Formula & Space group & Case & Theory & Remark & Result \\
\hline
Al1 B1 N2 & Cm & (0 1 0) face, 6.7 Å slab & DFT-PBE & - & avg. NN distance r$_{NN}$ 1.553 Å; slab thickness between the outermost nuclei 5.607 Å; minimum nearest-neighbour distance 1.334 Å \\
Co1 Rh1 & P6$_{3}$/mmc & (10-10) face, 6.8 Å slab & DFT-PBEsol & - & avg. NN distance r$_{NN}$ 2.494 Å; slab thickness between the outermost nuclei 5.513 Å; minimum nearest-neighbour distance 2.405 Å \\
Mo1 Rh1 & P-6m2 & (11-20) face, 8.2 Å slab & DFT-PBEsol & - & avg. NN distance r$_{NN}$ 2.603 Å; slab thickness between the outermost nuclei 6.708 Å; minimum nearest-neighbour distance 2.556 Å \\
Ba2N & R-3m & (11-20) surface, 9.9 Å film & DFT-PBEsol & - & avg. NN distance r$_{NN}$ 2.531 Å; slab thickness between the outermost nuclei 8.243 Å; minimum nearest-neighbour distance 2.465 Å \\
ordered In$_{0.5}$Ga$_{0.5}$Sb & Pmn2$_{1}$ & (1 0 0) face, 4.4 Å slab & DFT (LDA) & - & avg. NN distance r$_{NN}$ 2.626 Å; slab thickness between the outermost nuclei 2.972 Å; minimum nearest-neighbour distance 2.576 Å \\
Fe1 Ru1 Sc1 Ta1 & P4mm & (1 1 0) face, 6.6 Å slab & DFT-PBEsol & - & avg. NN distance r$_{NN}$ 2.578 Å; slab thickness between the outermost nuclei 4.800 Å; minimum nearest-neighbour distance 2.469 Å \\
L12 ZrIr$_{3}$ & - & (1 1 1) face, 11.5 Å slab & DFT-PBE & - & avg. NN distance r$_{NN}$ 2.763 Å; slab thickness between the outermost nuclei 9.175 Å; minimum nearest-neighbour distance 2.746 Å \\
beta-FeP$_{4}$ & - & (0 0 1) face, 19.2 Å slab & DFT-PBEsol & doubtful & avg. NN distance r$_{NN}$ 2.185 Å; slab thickness between the outermost nuclei 17.43 Å; minimum nearest-neighbour distance 2.103 Å \\
Br1 O1 Ti1 & Pmmn & 2D slab, 1 layer thick & r2SCAN+rVV10 & - & avg. NN distance r$_{NN}$ 2.197 Å; geometric thickness (center to center of the outermost atoms) 5.184 Å; unit-cell parameter a 3.365 Å; cell length b 4.012 Å \\
Al6 Ni1 & R-3m & (11-20) face, 5.6 Å slab & DFT-PBEsol & - & avg. NN distance r$_{NN}$ 2.596 Å; slab thickness between the outermost nuclei 4.217 Å; minimum nearest-neighbour distance 2.317 Å \\
Cu1 Si2 Zr1 & P4/nmm & (1 0 0) face, 3.7 Å slab & DFT-PBEsol & - & avg. NN distance r$_{NN}$ 2.368 Å; slab thickness between the outermost nuclei 2.825 Å; minimum nearest-neighbour distance 2.226 Å \\
Na1 Sb1 Te2 & P3m1 & (11-20) face, 7.8 Å slab & DFT-PBEsol & doubtful: the cells may differ in a second way, such as a distortion that only some of them made, so their differences needn't come from the stated change & avg. NN distance r$_{NN}$ 2.842 Å; minimum nearest-neighbour distance 2.722 Å \\